Crystal	Symmetry	Method	Remark	m_e* [m_0]
monoclinic F1 I2 K1 Sn1	P2_1/m, No. 11	LDA	doubtful	0.56
CsKIn2F6	R3	vdW-DF	-	0.76
monoclinic nickel metasilicate	C2/c, No. 15	PBEsol	doubtful	6.73
orthorhombic As1 Ba2 Cd1 P1	Ima2, No. 46	r2SCAN	-	0.50